DFT results

PBEsol on HSE06 geometries gives an O–Ti defect pair (Oᵢ–Ti_Zr) in m-zirconia (charge -1, spin 1/2, about C1 symmetry, nucleus: Zr with 7 O at 2.06 to 2.28 Å, 3.2 Å from the atom with the most spin) (remark: this charge is never the stable one; the isotropic part is numerically unsure by about 3 MHz; the isotropic part lacks core polarization) a ⁹¹Zr isotropic hyperfine coupling constant of 6.06 MHz. HSE06 hybrid DFT predicts that a W–F defect pair (W_Hf–F_O) in HZO (HfZrO₄) (Pc, #7) (polar orthorhombic phase, Hf and Zr in alternate (001) planes, charge +1, spin 1, on the O site with 2 Hf and 1 Zr at a mean 2.11 Å, about C1 symmetry, nucleus: Zr with 7 O at 2.03 to 2.29 Å, 3.38 Å from the atom with the most spin) (remark: hardly checked against measurements for such a metal; the isotropic part is numerically unsure by about 3 MHz; the isotropic part lacks core polarization) has a ⁹¹Zr isotropic hyperfine coupling constant of -7.69 MHz.